DFT results

A surface Ta atom (bonded to 5 N, and to O of the adsorbate; 0.6 Å below the adsorbate-free surface's top heavy atom) beside intact adsorbed SiMe3(OMe) on clean, distorted cubic TaN(100) surface (coverage 0.65 × 10¹⁴ cm⁻²) was studied in PBEsol ΔSCF on r²SCAN+rVV10 geometries (remark: its lab check passed, but had no case like this; the thin slab distorts; the surface is metastable, as it has a lower form; the slab is probably too thin, so it may be 0.4 eV off; at best metastable, as a reacted form is lower), where its core-level Ta 4f7/2 binding-energy shift (relative to the substrate's own line) equals 0.00 eV.